r2SCAN+rVV10 predicts that K3Fe2Se4 (Pnma) has an electric field gradient (EFG) Vzz at iron nuclei of 7.52 ×10²¹ V/m² and a η of the EFG at Fe of 0.55.

r2SCAN+rVV10 gives AgBSe2 (Cm) an electric field gradient (EFG) Vzz at silver nuclei of 15.1 ×10²¹ V/m², a η of the EFG at Ag of 0.19, an electric field gradient (EFG) Vzz at boron nuclei of 2.16 ×10²¹ V/m², a η of the EFG at B of 0.11, an abs(CQ) for B of 2.12 MHz and a highest NQR transition frequency for B of 1.06 MHz.